Simulation summary

We ran DFT-HSE06 on TiSb2O5 (space group P21/m, no. 11) and found that its electronic part of the relative permittivity (ε_el) is 3.39, its lowest optical phonon frequency at Γ is 19 cm-1 and its highest Γ-point phonon frequency including LO–TO splitting is 940 cm-1.
We ran DFT-r2SCAN on In2PbSn2 (space group Cmcm, no. 63) and found that its average volume per atom is 28.3 Å³ per atom.
We ran DFT-r2SCAN on LaNiSn2 (space group Cmcm, no. 63) and found that its phonon-limited electrical resistivity at 300 K in the lowest-resistivity direction is 21.67 uOhm cm, its ratio of the largest to the smallest principal resistivity is 1.71, its electrical resistivity due to phonon scattering at 77 K, calculated with Ziman's formula and the r2SCAN functional is 5.36 uOhm cm, its r2SCAN relative temperature coefficient of the electron-phonon resistivity, d(ln ρ)/dT, at 300 K is 0.347 % per K, its τ_Drude (300 K, r2SCAN) is 11.4 fs and its intraband plasma energy at the r2SCAN level is 4.02 eV.
We ran HSE06 with spin-orbit coupling on Pb3BiAuS5 (space group Cm, no. 8) and found that its HSE06 band gap including spin-orbit coupling is 0.76 eV, its VBM spin splitting (HSE06) is 20 meV, its HSE06 k-linear spin-splitting coefficient at the VBM is 0.47 eV Å, its proportion of Rashba-type spin texture at the VB edge calculated with HSE06 is 87 %, its single-axis spin fraction at the valence band edge in HSE06 is 71 % and its HSE06 overall share of valence-band-edge spins along a single axis is 71 %.